transition-state theory on r2SCAN+rVV10 predicts that methoxo(methyl)bis(methylcyclopentadienyl)hafnium adsorbed on a full inhibitor layer of (dimethylamino)trimethylsilane (bound by SiMe3(NMe2) + H* → SiC3H9* + C2H7N; 2.8 per nm²) on amorphous SiO$_{2}$ surface bearing 4.1 OH groups per nm² (A = 1.45 nm², P = 10 Pa) (remark: not checked against measurements; one patch of a glass that a learned potential made; the slab has a lower form; with estimated vibrations) has a log10 of the equilibrium fractional coverage by the intact molecule, ignoring reactions (250 °C) of -9.0.